Nb4N3 (space group I4/mmm), In on N's site, the lowest of the inequivalent sites; PBEsol on r²SCAN geometries (remark: not checked against measurements); In impurity formation energy, referenced to bulk In and N2 10.12 eV
W interstitial in a-TiB2, relaxed from the largest voids, mean over sites; DFT-r2SCAN (remark: not checked against measurements; a learned potential made the glass; the glass settled further at some sites; an estimate, as the glass settled further at some sites); E_sol (ref. bulk W) -0.19 eV
RhSi (space group Pnma), interstitial C, most stable site, C taken from diamond; RPBE on rescaled r²SCAN geometries (remark: not checked against measurements); solution energy without ZPE correction 3.09 eV
additional Ti atom in organosilicate glass (SiCOH) with a 25% fraction of CH2 bridging groups, charge +1, Fermi level at mid-gap, mean over cells' lowest sites; DD-PBE0 on r²SCAN geometries (remark: not checked against measurements; the glass is a bond-switching model); solution energy with a gas-phase Ti atom as reference -2.91 eV